We ran r2SCAN meta-GGA on a Co4 Ni1 Pd1(11-20) slab in P-6m2, No. 187 (6.3 Å film) and found that its density of states within about 0.2 eV of the Fermi level is 0.759 states/eV per atom, its spin polarisation near the Fermi level is -63.21 % and its largest spin moment on one atom is 2.161 μB.
We ran HSEsol on the (100) surface of TiNb2 in I4/mmm (11.4 Å film) and found that its work function is 3.63 eV.
We ran rVV10 on Se1 Si1 in C2/m, No. 12 and found that its volume is 26.4 Å³/atom.
When the (11-20) surface of Sr2YSbO6 in R-3 (11.7 Å film) is calculated with r2SCAN meta-GGA, the surface energy is 1.30 J/m2.
When As substituting for N (site 1 of 4) in In4Ga3N7 in I-4m2 (7.14% As) is calculated with OFR2, the computed gap between filled and empty levels is 0.000 eV.
We ran DFT (PBEsol) on La_Ti in rutile TiO2 (25% La) and found that its net spin moment of the cell is 1 μB and its largest spin moment on one atom is 0.520 μB.
We ran r2SCAN meta-GGA on neutral Ag_Te (next to 4 Ag and 2 Sb) in Ag3 Sb1 Te4 in C2/m, No. 12 (24-atom cell, from the pure elements) and found that its formation energy is 0.82 eV.
We ran HSE06 hybrid DFT on Pt5 Zn3 in Cmmm, No. 65 and found that its density of states within about 0.4 eV of the Fermi level is 0.384 states/eV per atom, its shear modulus (Hill average) is 73.80 GPa, its Young's modulus (Hill average) is 197.8 GPa and its Poisson's ratio (Hill average) is 0.340.
We ran vdW-DF2 on YSc2InC in P4/mmm and found that its bulk modulus is 83 GPa.
When a Pd1 Pt2 Ta1(100) slab in Pmmn, No. 59 (13.6 Å film) is calculated with DFT (PBEsol), the surface energy is 2.16 J/m2.
We ran SevenNet-0 (machine-learned potential) on an Al4 Cu1 Ir5(110) slab in P4/mmm, No. 123 (6.3 Å film) and found that its surface energy is 1.97 J/m2.
When Sb_Pt in Pt1 Se3 Te1 Ti1 in P3m1, No. 156 (1 in 4) is calculated with DFT-LDA, the density of states within about 0.4 eV of the Fermi level is 0.509 states/eV per atom.
When the (11-20) surface of Cr2WMoN4 in P-6m2 (5.6 Å film) is calculated with r2SCAN meta-GGA (remark: doubtful), the density of states within about 0.2 eV of the Fermi level is 0.399 states/eV per atom, the spin polarisation near the Fermi level is 48.32 % and the largest spin moment on one atom is 2.800 μB.
When a Ga3 Mg2 Pd1(10-10) slab in P6_3/mmc, No. 194 (9.0 Å film) is calculated with HSE06 hybrid DFT, the density of states within about 0.2 eV of the Fermi level is 0.306 states/eV per atom.
When Cd substituting for Al in CaGa3Al in I4mm (1 in 9) is calculated with HSE06 hybrid DFT, the substitution energy is 0.17 eV.
We ran BEEF-vdW on Sn_Nb (next to 1 C and 5 N) in C2 N6 Nb3 Ti5 in Pm, No. 6 (1 in 6) (remark: doubtful: it includes the strain energy of another functional's geometry) and found that its substitution energy is 5.37 eV.
When a Nb2 Ru3 Ti1(11-20) slab in P-3m1, No. 164 (8.8 Å film) is calculated with HSE12 (remark: doubtful), the density of states within about 0.2 eV of the Fermi level is 0.369 states/eV per atom.
We ran HSE06 hybrid DFT on the (11-20) surface of LuTlPo2 in R-3m (8.8 Å film) and found that its computed band gap is 1.61 eV.
When a vanadium-on-sulfur substitution in monazite-type CaSO4 (1 in 4) is calculated with DFT (PBEsol), the net spin moment of the cell is 1 μB and the largest spin moment on one atom is 0.279 μB.
We ran SCAN on Bi2 Na1 O6 Ru1 in R3, No. 146 and found that its density of states within about 0.4 eV of the Fermi level is 0.485 states/eV per atom.
When Mn1 Ni1 O8 S2 in P-3m1, No. 164 is calculated with r2SCAN meta-GGA, the largest spin moment on one atom is 4.618 μB.
When neutral F_i in Cr1 F6 Ga1 In1 in C2, No. 5 (27-atom cell, from the pure elements) is calculated with r2SCAN+rVV10 (remark: doubtful: it includes the strain energy of another functional's geometry), the formation energy is -3.89 eV.
We ran HSE12s+SOC on GaAl4PAs4 in Imm2 and found that its computed smallest direct gap is 2.159 eV and its hole mass (harmonic mean over directions) is 0.253 m_e.
We ran HSE06 hybrid DFT on a Ge3 O8 Zn2(100) slab in C2/m, No. 12 (9.6 Å film) and found that its computed smallest direct gap is 4.565 eV.
We ran LAK on S5 Si1 Y6 in C2/m, No. 12 and found that its density of states within about 0.4 eV of the Fermi level is 0.363 states/eV per atom.
When P_O (site 2 of 2) in Li2 Mn1 O6 Te1 in R3, No. 146 (8.33% P) is calculated with r2SCAN meta-GGA, the largest spin moment on one atom is 2.897 μB.
When a sheet of H1 Hg1 I1 in P1, No. 1 (1 layer) is calculated with HSE06+D3, the ionization potential is 6.60 eV.
We ran MACE-MPA-0 (machine-learned potential) on P substituting for C in Hf4TiC2N3 in Immm (1 in 6) and found that its substitution energy is 1.42 eV.
When a neutral Ag interstitial in Au12Ag3Cu in P4/mmm (32-atom cell, from the pure elements) is calculated with DFT (PBEsol), the formation energy is 3.52 eV.
We ran r2SCAN meta-GGA on Cr3 Mo1 V4 in Pmmm, No. 47 and found that its density of states within about 0.4 eV of the Fermi level is 0.959 states/eV per atom.
We ran HISS on Cr7 Se8 in C2/m, No. 12 and found that its largest spin moment on one atom is 3.612 μB.
When ordered ZnGe0.5Si0.5N2 in I-42m, No. 121 is calculated with HSE06 hybrid DFT, the computed widest gap near the Fermi level is 3.217 eV and the computed gap between filled and empty levels is 3.217 eV.